DFT results

When Bi2Te2O7 (No. 12) is calculated with r2SCAN, the ΔHf is -1.18 eV per atom.

When holes in ilmenite-type ZnSiO3 (R-3) is calculated with r2SCAN with spin–orbit coupling, the maximum power factor divided by relaxation time at 300 K is 41 ×10¹⁰ W/(m K² s), the maximum power factor divided by relaxation time at 600 K is 57 ×10¹⁰ W/(m K² s) and the maximum power factor divided by relaxation time at 900 K is 62 ×10¹⁰ W/(m K² s).

When the Al 2p core level of Al4BaO7 (No. 62) (reference: aluminium, in space group 225) is calculated with r2SCAN, the binding energy with respect to the top of the valence band is 71.26 eV, the shift in binding energy is -1.44 eV, the core-level shift in the initial-state approximation is -4.14 eV and the final-state part of the XPS binding energy shift is 2.70 eV.

We ran r2SCAN+rVV10 on Bi2ZnMg2 (No. 72) and found that its mean vibrational wavenumber of the Mg sublattice is 166 cm^-1, its mean vibrational wavenumber of the Zn sublattice is 114 cm^-1 and its mean vibrational wavenumber of the Bi sublattice is 68 cm^-1.

We ran r2SCAN on Pd25Ge9 (No. 147) (300 K) (remark: metallic, and in good metals electrons carry most of the heat; the lattice part leaves out scattering by electrons, so may be too high) and found that its κ_lat (a axis) is 0.77 W/m-K, its lattice thermal conductivity κl in the b direction is 0.77 W/m-K and its κph ∥ c is 0.79 W/m-K.

We ran HSE06 with spin–orbit coupling on p-type carriers in β-TiBa2O4 and found that its maximum power factor divided by relaxation time at 300 K is 5.5 ×10¹⁰ W/(m K² s), its maximum power factor divided by relaxation time at 600 K is 8.3 ×10¹⁰ W/(m K² s) and its maximum power factor divided by relaxation time at 900 K is 9.1 ×10¹⁰ W/(m K² s).

When LaAl3B4O12 (No. 155) is calculated with r2SCAN (remark: signs depend on the cell's orientation), the piezoelectric charge coefficient d11 is 5.9 pC/N and the piezoelectric charge coefficient d14 is -7.3 pC/N.

When Sr4P2Se (Fd-3m) is calculated with r2SCAN+rVV10, the calculated bandgap is 1.39 eV.

We ran r2SCAN on Sr2LaF8 (Immm) and found that its mean vibrational wavenumber of the Sr sublattice is 138 cm^-1, its mean vibrational wavenumber of the La sublattice is 120 cm^-1 and its mean vibrational wavenumber of the F sublattice is 242 cm^-1.

We ran r2SCAN with spin–orbit coupling on AgY2P2O (No. 12) (remark: The undoped crystal's own electrons and holes change the coefficient by 10 μV/K or more up to 10¹⁹ per cm³ at 300 K, up to 10²⁰ at 600 K and up to 10²⁰ at 900 K, and the second set's often at heavier doping and lower temperature too. Those values, of which some even have their sign reversed, hang on the gap, and on giving electrons and holes the same relaxation time. r2SCAN usually makes a gap too narrow. HSE06 gives these bands a gap of 0.35 eV) and found that its ni at 300 K is 1.9e+18 cm^-3, its ni at 600 K is 1.8e+19 cm^-3 and its ni at 900 K is 4.9e+19 cm^-3.

We ran r2SCAN on DyCuGe (P63mc) and found that its ρa(300 K) is 28 μΩ·cm and its ρc(300 K) is 91 μΩ·cm.

We ran HSE06 with spin–orbit coupling on B20 OsSi and found that its ni at 600 K is 2.2e+17 cm^-3 and its ni at 900 K is 5e+18 cm^-3.

When p-type carriers in SnTi2 (No. 194) is calculated with r2SCAN with spin–orbit coupling (remark: The undoped crystal's own electrons and holes change the coefficient by 10 μV/K or more up to 10²¹ per cm³ at 300 K, up to 10²¹ at 600 K and up to 10²¹ at 900 K, and the second set's often at heavier doping and lower temperature too. Those values hang on the overlap, and on giving electrons and holes the same relaxation time. HSE06 gives these bands no gap), the S at carrier concentration 1e+18 cm⁻³ and T = 300 K is 16 μV/K, the S at carrier concentration 1e+19 cm⁻³ and T = 300 K is 18 μV/K, the S at carrier concentration 1e+20 cm⁻³ and T = 300 K is 28 μV/K and the S at carrier concentration 1e+21 cm⁻³ and T = 300 K is 56 μV/K.

When VGaF6 (No. 148) is calculated with r2SCAN+U, the distance to the convex hull is 0.0 meV per atom and the mass per unit volume is 4.05 g/cm^3.

We ran r2SCAN with spin–orbit coupling on negative charge carriers (e⁻) in ZnC2O4N4H6 (No. 7) and found that its S at carrier concentration 1e+18 cm⁻³ and T = 300 K is -596 μV/K, its S at carrier concentration 1e+19 cm⁻³ and T = 300 K is -398 μV/K, its S at carrier concentration 1e+20 cm⁻³ and T = 300 K is -206 μV/K and its S at carrier concentration 1e+21 cm⁻³ and T = 300 K is -57 μV/K.

When gamma-MnS (No. 186) (300 K) is calculated with r2SCAN, the κ_lat (a axis) is 16 W/m-K, the lattice thermal conductivity κl in the b direction is 16 W/m-K and the κph ∥ c is 17 W/m-K.